## OH on the (321) surface of molybdenum precovered with 3.0 (CH3)3CN species per nm², 1.67 nm² surface supercell
rev-vdW-DF2 results
remark: the layer has a lower arrangement that the search missed; the search may have missed a lower arrangement of the layer
q_Bader(ads): -0.60 e
work-function difference between the surface with and without the adsorbate: -0.02 eV
wavenumber of the stiffest harmonic adsorbate mode: 3618 cm⁻¹

## Si3H8 adsorbate on a tetragonal MoSi2(112) slab with Si termination and a pre-existing I adlayer of 5.6 atoms nm⁻², 1.24 nm² surface supercell
rev-vdW-DF2 results
remark: the surface itself rearranges; the search may have missed a lower arrangement of the layer
q_Bader(ads): -0.04 e
work-function difference between the surface with and without the adsorbate: 0.05 eV
wavenumber of the stiffest harmonic adsorbate mode: 2169 cm⁻¹

## SiCl4 adsorbed on Ru/Si-terminated CsCl-type RuSi(110) precovered with 3.1 PF3 per nm², 0.97 nm² surface supercell
rev-vdW-DF2 results
q_Bader(ads): 0.01 e
work-function difference between the surface with and without the adsorbate: 0.00 eV
wavenumber of the stiffest harmonic adsorbate mode: 589 cm⁻¹

## H2O adsorbed on O-precovered (17.7 nm⁻²) Si-terminated Mo3Si(110), 1.35 nm² surface supercell
rev-vdW-DF2 results
remark: the surface itself rearranges; the layer rearranges into a lower form than its reference; the layer has a lower arrangement that the search missed; may include a further rebuilding of the surface
q_Bader(ads): 0.02 e
work-function difference between the surface with and without the adsorbate: -0.49 eV
wavenumber of the stiffest harmonic adsorbate mode: 3591 cm⁻¹

## Ni(EtCp)2 adsorbed on Ni/Si-terminated NiSi(111) precovered with 3.9 I per nm², 1.54 nm² surface supercell
rev-vdW-DF2 results
q_Bader(ads): -0.85 e
work-function difference between the surface with and without the adsorbate: -0.43 eV
wavenumber of the stiffest harmonic adsorbate mode: 3154 cm⁻¹

## atomic H adsorbed on Si-terminated NbSi2(10-12) precovered with 9.1 Cl per nm², 1.53 nm² cell
rev-vdW-DF2 results
remark: the surface itself rearranges; the layer rearranges into a lower form than its reference; the layer has a lower arrangement that the search missed; the search may have missed a lower arrangement of the layer; may include a further rebuilding of the surface
q_Bader(ads): -0.45 e
work-function difference between the surface with and without the adsorbate: -0.05 eV
wavenumber of the stiffest harmonic adsorbate mode: 1502 cm⁻¹

## adsorbed NH2 on Si-terminated Mo5Si3(110)
rev-vdW-DF2 results
q_Bader(ads): -0.44 e
change in work function due to adsorption of one adsorbate per 1.01 nm²: -0.39 eV
wavenumber of the stiffest harmonic adsorbate mode: 3435 cm⁻¹

## Ta(NtBu)(NEt2)3 adsorbed on Ge(100)-(2×1), with one H on each dimer atom, molecular adsorbate, areal density 0.39 nm⁻²
r²SCAN+rVV10 results
total Bader charge summed over the adsorbate atoms, net of nuclear charge: -0.04 e
adsorption-induced change in vacuum level, ΔE_vac: -0.15 eV